Computed values

At the MACE-MPA-0 (machine-learned potential) level, ScGaO3 [R32] (R32 order with 75% unlike pairs) shows an energy relative to the R3c order of 10.06 meV/atom.
At the DFT-PBEsol level, NbLiO3 [R-3, rhombohedral] (R3-type order, 57% pairs of dissimilar atoms) shows an energy relative to the R3c order of 120.1 meV/atom.
According to DFT-PBEsol, AlGaO3 [R32, rhombohedral] (R32-type order, 75% pairs of dissimilar atoms) has an energy relative to the R3c order of 6.940 meV/atom.
According to revTPSS, AlScO3 [R3, rhombohedral] (R3-type order, 71% pairs of dissimilar atoms) (remark: doubtful: it includes the strain energy of another functional's geometry) has an energy relative to the R3c order of 43.02 meV/atom.